Simulation summary

According to AMSET without the carriers' screening of phonons (r²SCAN's bands fitted to HSE06's, with spin-orbit coupling), hexagonal Li2O2 (P63/mmc) has a mobility of holes at 600 K by AMSET of 1 cm²/(V s), a peak power factor with holes at 600 K by AMSET of 4.0 μW/(cm K²), a Seebeck coefficient with 10¹⁹ holes per cm³ at 600 K by AMSET of 596 μV/K, a peak figure of merit with holes at 600 K for an assumed lattice of 0.22, a mobility of holes at 600 K by AMSET along the second-best axis of 1 cm²/(V s) and a rate at which polar phonons scatter holes in the pure crystal at 600 K of 653.9 per ps. According to AMSET without the carriers' screening of phonons (r²SCAN's bands fitted to HSE06's, with spin-orbit coupling), ordered ZnSe0.75S0.25 (P-43m) (temperature: 600, bands: hse06, carriers: holes, doping: 19) has a mobility of holes at 600 K by AMSET of 15 cm²/(V s), a mobility of holes at 600 K by AMSET along the second-best axis of 15 cm²/(V s), a share of polar phonons in the pure crystal's scattering of holes at 600 K of 95 %, a rate at which polar phonons scatter holes in the pure crystal at 600 K of 148.0 per ps, a mobility with 10¹⁹ holes per cm³ at 600 K by AMSET of 13 cm²/(V s) and a conductivity with 10¹⁹ holes per cm³ at 600 K by AMSET of 20 S/cm. At the AMSET without the carriers' screening of phonons (r²SCAN's bands fitted to HSE06's, with spin-orbit coupling) level, SbSe2 (C2/m) shows a mobility of holes at 600 K by AMSET of 32 cm²/(V s), a peak power factor with holes at 600 K by AMSET of 11.9 μW/(cm K²), a Seebeck coefficient with 10¹⁹ holes per cm³ at 600 K by AMSET of 348 μV/K, a peak figure of merit with holes at 600 K for an assumed lattice of 0.52, a mobility of holes at 600 K by AMSET along the second-best axis of 36 cm²/(V s) and a rate at which polar phonons scatter holes in the pure crystal at 600 K of 153.9 per ps. At the AMSET without the carriers' screening of phonons (r²SCAN's bands fitted to HSE06's, with spin-orbit coupling) level, NaInS2 (R-3m) shows a mobility of holes at 600 K by AMSET of 4 cm²/(V s), a peak power factor with holes at 600 K by AMSET of 12.8 μW/(cm K²), a Seebeck coefficient with 10¹⁹ holes per cm³ at 600 K by AMSET of 552 μV/K, a peak figure of merit with holes at 600 K for an assumed lattice of 0.57, a mobility of holes at 600 K by AMSET along the second-best axis of 5 cm²/(V s) and a rate at which polar phonons scatter holes in the pure crystal at 600 K of 418.5 per ps.